{"formula": "zinc-blende BBi", "xc": "r2SCAN+rVV10", "ρ_calc [g/cm³]": 8.92, "decomposition energy ΔEd (compound minus competing phases) [meV atom⁻¹]": 754, "energy of cohesion [eV/atom]": 3.67}
{"formula": "In4NiC2", "sg": "C2/m", "xc": "r2SCAN+rVV10", "ρ_calc [g/cm³]": 6.86, "decomposition energy ΔEd (compound minus competing phases) [meV atom⁻¹]": 51, "energy of cohesion [eV/atom]": 4.46, "density of states at the Fermi level [per eV per atom]": 0.31}
{"formula": "Al2Cr5Si", "sg": "I4/mcm", "xc": "DFT-r2SCAN", "ρ_calc [g/cm³]": 5.07, "decomposition energy ΔEd (compound minus competing phases) [meV atom⁻¹]": 131, "energy of cohesion [eV/atom]": 3.73, "density of states at the Fermi level [per eV per atom]": 0.66}
{"formula": "ordered NiTe0.5S0.5", "sg": "C2/m", "xc": "r2SCAN+rVV10", "ρ_calc [g/cm³]": 6.72, "decomposition energy ΔEd (compound minus competing phases) [meV atom⁻¹]": 4, "energy of cohesion [eV/atom]": 4.22, "density of states at the Fermi level [per eV per atom]": 0.47}
{"formula": "Ru3Si", "sg": "P2_1/m", "xc": "DFT-r2SCAN", "ρ_calc [g/cm³]": 10.58, "decomposition energy ΔEd (compound minus competing phases) [meV atom⁻¹]": 33, "energy of cohesion [eV/atom]": 6.19}
{"formula": "CoTa2B2", "sg": "P4/mbm", "xc": "DFT-PBEsol", "ρ_calc [g/cm³]": 13.44, "decomposition energy ΔEd (compound minus competing phases) [meV atom⁻¹]": 61, "density of states at the Fermi level [per eV per atom]": 0.44}
{"formula": "ordered Hg0.4Cd0.6Se", "sg": "P3_121", "xc": "r2SCAN+rVV10", "ρ_calc [g/cm³]": 7.41, "decomposition energy ΔEd (compound minus competing phases) [meV atom⁻¹]": 33, "energy of cohesion [eV/atom]": 2.40}
{"formula": "PdFe4Re3", "sg": "P-6m2", "xc": "DFT-r2SCAN", "ρ_calc [g/cm³]": 13.76, "decomposition energy ΔEd (compound minus competing phases) [meV atom⁻¹]": 223, "energy of cohesion [eV/atom]": 5.49, "density of states at the Fermi level [per eV per atom]": 0.65}
{"formula": "GaO(OH)·H2O", "sg": "P1", "case": "no spin", "lab value": "Ga(OH)3 (söhngeite): density = 3.847 g/cm³ (calculated from X-ray cell)", "xc": "r2SCAN+U", "ρ_calc [g/cm³]": 3.62}
{"formula": "TaCN3", "sg": "P2/m", "xc": "r2SCAN+rVV10", "ρ_calc [g/cm³]": 5.62, "decomposition energy ΔEd (compound minus competing phases) [meV atom⁻¹]": 186, "energy of cohesion [eV/atom]": 6.62, "density of states at the Fermi level [per eV per atom]": 0.02}
{"formula": "MgTaN2", "sg": "Pmma", "case": "no spin", "xc": "DFT-r2SCAN", "ρ_calc [g/cm³]": 9.39, "energy of cohesion [eV/atom]": 6.14, "density of states at the Fermi level [per eV per atom]": 0.064}
{"formula": "GeIrO3", "sg": "P-1", "xc": "DFT-r2SCAN", "ρ_calc [g/cm³]": 10.04, "decomposition energy ΔEd (compound minus competing phases) [meV atom⁻¹]": 83, "energy of cohesion [eV/atom]": 5.20, "density of states at the Fermi level [per eV per atom]": 0.22}
{"formula": "CuPdVP2", "sg": "P-4m2", "xc": "r2SCAN+rVV10", "ρ_calc [g/cm³]": 5.88, "energy of cohesion [eV/atom]": 4.56, "density of states at the Fermi level [per eV per atom]": 0.275}
{"formula": "Al3Ga4Mn9", "sg": "P4/mmm", "xc": "DFT-r2SCAN", "ρ_calc [g/cm³]": 6.35, "decomposition energy ΔEd (compound minus competing phases) [meV atom⁻¹]": 17, "energy of cohesion [eV/atom]": 3.44, "density of states at the Fermi level [per eV per atom]": 0.48}
{"formula": "PdMgSr4Si2", "sg": "I4/mcm", "xc": "DFT-r2SCAN", "ρ_calc [g/cm³]": 4.10, "decomposition energy ΔEd (compound minus competing phases) [meV atom⁻¹]": 59, "energy of cohesion [eV/atom]": 3.26, "density of states at the Fermi level [per eV per atom]": 0.17}
{"formula": "MnCo", "sg": "P4/nmm", "xc": "DFT-r2SCAN", "ρ_calc [g/cm³]": 7.69, "decomposition energy ΔEd (compound minus competing phases) [meV atom⁻¹]": 63, "energy of cohesion [eV/atom]": 4.10, "density of states at the Fermi level [per eV per atom]": 0.48}